First-principles data

With GGA-PBEsol, we obtain for CuZr₂ [C2/m] a d_min(Cu–first shell) of 2.496 angstrom and a maximum first-shell Cu–neighbour separation r_max of 3.205 angstrom.
Calculations on Cu₄Zn₄AsP₃ [P4̄3m] ((001) plane strained biaxially by +3%, remaining dimensions unchanged) with GGA-PBE (remark: doubtful) yield a d_min(Cu–first shell) of 2.471 angstrom.
With r²SCAN, we obtain for PtCu₃ [C2/m] a d_min(Cu–first shell) of 2.543 angstrom and a maximum first-shell Cu–neighbour separation r_max of 2.732 angstrom.
Calculations on PdCu₅Sn₂ [Pm] with r²SCAN yield a d_min(Cu–first shell) of 2.573 angstrom and a maximum first-shell Cu–neighbour separation r_max of 2.939 angstrom.
Calculations on CdCuO₂ [R3m] (uniaxially strained by -0.5% along [0001]) with GGA-PBE (remark: doubtful) yield a d_min(Cu–first shell) of 1.970 angstrom and an average lateral strain of 0.211 %.
Calculations on Ni₂CuAl₃ [Pm] with GGA-PBEsol yield a d_min(Cu–first shell) of 2.489 angstrom and a maximum first-shell Cu–neighbour separation r_max of 2.788 angstrom.
Calculations on AgCu₇O₄ [P2/m] with GGA-PBEsol yield a d_min(Cu–first shell) of 1.826 angstrom and a maximum first-shell Cu–neighbour separation r_max of 1.849 angstrom.
Calculations on Cu₄InGa₃O₈ [C2/m] with DFT-LDA yield a d_min(Cu–first shell) of 1.805 angstrom and a maximum first-shell Cu–neighbour separation r_max of 1.820 angstrom.